At the GGA-PBEsol level, a sheet of W<sub>2</sub>ReMoO<sub>8</sub> (tungsten rhenium molybdenum oxide) (biaxially strained in plane by -0.75%) shows an avg. NN distance r<sub>NN</sub> of 2.018 Å, a z<sub>max</sub> − z<sub>min</sub> of the atomic positions of 2.450 Å, a minimum first-shell distance around O of 2.015 Å and a longest O–X distance (X = first-shell neighbor) of 2.041 Å.

At the HSE06 hybrid DFT level, antifluorite PbMg<sub>2</sub> (remark: doubtful: the gap is so narrow that the bands may be crossed or inverted) shows a theoretical minimum vertical band gap of 0.672 eV.